DFT results

[PBEsol ΔSCF on r2SCAN+rVV10 geometries] AlN(10-10) with one NH2 adsorbed at each top-layer Al site and one H at each top-layer N site, Cl atom (in Cl3Ti; bonded to Ti; accepting 2 H bonds from N; one of 2 alike) of the adsorbed product of the step N-H* + TiCl4 → N-TiCl3* + HCl, coverage 1.08 × 10¹⁴ cm⁻² (remark: its lab check passed, but had no case like this; the product may have lower forms): Cl 2p3/2 BE (vs. E_vac of the adsorbate-free surface, one-point calibration to experiment) = 202.14 eV
[HISS] Ge dangling bond bonded to two Si atoms and one Ge atom near the interface between SiO2 and fully relaxed Si0.25Ge0.75(001), 0.9 Å into the Si0.25Ge0.75 from interface 1, total charge 0, reaction: Ge• + H2O → Ge-OH + H (remark: one path at one site in one model; the released atom ends up bonded, not free; the products have a lower arrangement; not checked against measurements): backward barrier = 0.55 eV, energy of reaction (final minus initial state) = 0.74 eV
[DFT-r2SCAN] non-crystalline In-Ga oxide of metal composition In:Ga = 1:2, H atom (neighbours Ga at 1.62 Å (which has 4 O), Ga at 1.93 Å (5 O); nearest O at 2.44 and 2.59 Å) at an O vacancy holding one H (charge 0; as H on metal; the missing O was bonded to 3 Ga; nearest metals Ga at 1.6 Å, Ga at 2.2 Å, Ga at 2.6 Å, Ga at 2.8 Å and Ga at 3.1 Å) (remark: a learned potential made the glass; this form is never the stable one in HSE06): s-like net spin within the atom's PAW radius = 0.007 electrons
[ωB97M-V/SMD//B3LYP-D4] fifth intermediate in the aqueous cleavage of the Si-N bond of Si(NH2)F2-NHSiH3 (a cluster model of silicon nitride) by HF with H3PO4, 3 further explicit waters, etchant at 1 mol/L, its parts already together, associative path; at this point: adduct: Wiberg bond index of the Si–N bond to the leaving group = 0.48, central Si atomic charge (IAO) = 1.93 e, IAO atomic charge on the departing N atom = -0.93 e, Si-O Wiberg bond order (new bond) = 0.47
[DFT-r2SCAN] MgZnO2 (Pmc21) with Sb on 3.12% of the Zn sites (6.6×10²⁰ cm⁻³), ordered alloy, periodic array of neutral dopants, at the undoped r2SCAN lattice, site symmetry m, no spin-orbit coupling (remark: not checked against measurements; another form is close in energy, and other methods may prefer it; one dopant per cell can't show mixed charge states): number of free electrons per dopant atom = 1
[DFT-HSE06] Zn-on-Al substitutional defect near the amorphous Al2O3/amorphous InGa3Zn2O8 heterointerface, interface 1, depth 1.5 Å into a-Al2O3, 4 oxygen neighbors (remark: one site in one model; this method missed its lab check): 17O isotropic hyperfine interaction at the main spin-bearing atom, charge state 0 = -51.5 MHz
[rev-vdW-DF2] GaN(10-10)-supported W_2 cluster (bare support), most favorable adsorption geometry found, cluster unreacted with the surface (remark: the same calculation in r2SCAN+rVV10 missed its lab check; the intact adatom is only metastable; rests on an intact structure that is metastable against reacting with the surface): binding energy per atom relative to isolated adatoms (positive = bound) = 0.62 eV, E_(N−1) + E1 − EN (adsorbed clusters and isolated adatom) = 1.25 eV
[LAK on r2SCAN geometries] amorphous In-Zn oxide (In:Zn = 1:2), O atom (bonded to 2 In and 2 Zn; 3.06 Å from the defect) at an O vacancy (charge 0; the missing O was bonded to 1 In and 2 Zn; nearest metals Zn at 1.6 Å, Zn at 1.6 Å, In at 1.9 Å, Zn at 3.3 Å and Zn at 3.4 Å) (remark: such values missed their lab check; a learned potential made the glass): ¹⁷O C_Q = -2.18 MHz
[LAK ΔSCF on r2SCAN geometries] Ti3AlC–monoclinic HfO2–Ti3AlC junction with all three layers (001)-oriented, Ti atom (bonded to 1 H at 1.81 Å, 1 C at 2.16 Å and 3 Al at 2.67 to 2.83 Å; bonded to the added H; in the electrode's outer plane) at H on O's site (1.6 Å into the monoclinic HfO2(001) from the electrode's outer plane) in a stack (remark: atoms' shifts narrowly missed their lab check; one small model of the interface; the stack's own moments are left out): Ti 2p3/2 XPS peak position in binding energy (EF = 0, calibrated to one measured peak) = 454.40 eV, Ti 2p XPS peak shift on the binding-energy scale, measured from the mean position inside the defect-free electrode = 0.28 eV
[LAK on r2SCAN geometries] a-InGaZnO (In:Ga:Zn = 1:4:1), Zn atom (bonded to 5 O; 3.90 Å from the defect) at an O vacancy holding one H (charge +1; as H on metal; the missing O was bonded to 1 In, 2 Ga and 1 Zn; nearest metals Ga at 1.8 Å, Zn at 2.1 Å, Ga at 2.3 Å, In at 2.4 Å and Ga at 3.5 Å) (remark: such values missed their lab check; a learned potential made the glass): C_Q(⁶⁷Zn) = 26.2 MHz
[r2SCAN+rVV10] substitutional S on the O site near the interface of amorphous HfO2 on monolayer MoS2, interface 2, depth 1.4 Å into a-HfO2, 3 hafnium neighbors (remark: one site in one model; a nearby site is lower; a lower state of another sort isn't counted; includes a wider rearrangement of the stack; not converged with the cell's size; an unsure charge correction; its depth differs with its charge; the same calculation in HSE06 missed its lab check): effective correlation energy U for defect charge q = +4 = 1.34 eV
[r2SCAN ΔSCF on r2SCAN+rVV10 geometries] bare Mo(110), C atom (bonded to 3 H and C) of intact adsorbed HNEtMe, coverage 0.89 per nm² (remark: its lab check passed, but had no case like this): BE(C 1s) relative to the Fermi edge with single-line experimental calibration = 285.02 eV